{"compound": "MeOH adsorbed on Ru(0001), with a quarter layer of O in hcp hollows (2×2)", "system": "adsorbed as the whole molecule, 0.99 per square nanometre", "method": "RPBE", "min. d(O–Ru), adsorbate O to surface Ru [Å]": 2.36}